Calculated properties

1. hexagonal BaIn2O3 (P6322): r²SCAN density 5.64 g/cc, energy relative to the most stable decomposition products 85 meV/atom, atomisation energy per atom 4.46 eV per atom
2. trigonal BiSbPo (P3m1): r2SCAN+rVV10 density 8.98 g/cc, energy relative to the most stable decomposition products 102 meV/atom, atomisation energy per atom 2.59 eV per atom, electronic density of states at the Fermi level N(EF) 0.64 per eV per atom
3. rhombohedral BeSiN2 (beryllium silicon nitride) (R3m): r²SCAN density 3.22 g/cc, energy relative to the most stable decomposition products 166 meV/atom, atomisation energy per atom 5.74 eV per atom [measured: BeSiN2 (wurtzite, P63mc): density 3.12 g/cm³ (pycnometric)]
4. orthorhombic Hg2CdSe2S (Cmc21): r2SCAN+rVV10 density 7.05 g/cc, energy relative to the most stable decomposition products 39 meV/atom, atomisation energy per atom 2.27 eV per atom
5. orthorhombic Sc3OsC4 (Immm): r2SCAN+rVV10 density 6.76 g/cc, energy relative to the most stable decomposition products -5 meV/atom, atomisation energy per atom 7.08 eV per atom, electronic density of states at the Fermi level N(EF) 0.28 per eV per atom
6. trigonal LiMnAlF6 (P321): r2SCAN+U density 3.46 g/cc, energy relative to the most stable decomposition products -17 meV/atom [measured: LiMnAlF6 (trigonal): density 3.45 g/cm³ (X-ray density)]
7. monoclinic CsGaP2 (P21/c): r²SCAN density 3.95 g/cc, energy relative to the most stable decomposition products 15 meV/atom, atomisation energy per atom 3.14 eV per atom
8. Rb2NaIn3Te6 (P-3m1): r2SCAN+rVV10 density 5.42 g/cc, energy relative to the most stable decomposition products 99 meV/atom, atomisation energy per atom 2.89 eV per atom
9. rhombohedral SrSn2P2 (R-3m): r2SCAN+rVV10 density 4.99 g/cc, energy relative to the most stable decomposition products -25 meV/atom, atomisation energy per atom 3.82 eV per atom
10. hexagonal NbBeB (P63/mmc): r²SCAN density 6.20 g/cc, energy relative to the most stable decomposition products 12 meV/atom, atomisation energy per atom 6.17 eV per atom, electronic density of states at the Fermi level N(EF) 0.12 per eV per atom
11. TaBO4 (I41/a): r²SCAN density 8.71 g/cc, atomisation energy per atom 6.97 eV per atom [measured: TaBO4 (behierite, I41/amd): density 7.86 g/cm³]
12. trigonal InGe2O6 (P-31m): r2SCAN+rVV10 density 6.19 g/cc, energy relative to the most stable decomposition products 116 meV/atom, atomisation energy per atom 4.76 eV per atom